DFT results

Within r2SCAN meta-GGA, Mn4Pt5Ga2 in P4mm, no. 99 is found to have a largest atom-resolved magnetic moment of 4.08 μB, a μ_0M_s of 0.00 T, a magnitude of the spin polarisation of the Fermi-level density of states of 0.0 % and an energy of the lowest non-ferromagnetic order relative to the ferromagnetic state of -99 meV per magnetic atom. ε-FeO(OH) was studied in DFT (PBE), where its largest atom-resolved magnetic moment equals 3.39 μB, its μ_0M_s equals 0.00 T and its energy of the lowest non-ferromagnetic order relative to the ferromagnetic state equals -191 meV per magnetic atom. When FeO(OH) (α (goethite), Pnma) is measured, the ordered moment is 4 μB (for Fe). When FeO(OH) (goethite, Pnma) is measured, the saturation magnetisation is 0.0025 T (weak moment from uncompensated spins at vacancies). Within r2SCAN+U, MoF4 in Cmmm, no. 65 is found to have a largest atom-resolved magnetic moment of 1.23 μB, a μ_0M_s of 0.00 T and an energy of the lowest non-ferromagnetic order relative to the ferromagnetic state of -29.3 meV per magnetic atom. Co8Al in I4/mmm, no. 139 was studied in r2SCAN meta-GGA, where its largest atom-resolved magnetic moment equals 1.84 μB, its μ_0M_s equals 1.61 T, its magnitude of the spin polarisation of the Fermi-level density of states equals 49 % and its energy of the lowest non-ferromagnetic order relative to the ferromagnetic state equals 111 meV per magnetic atom.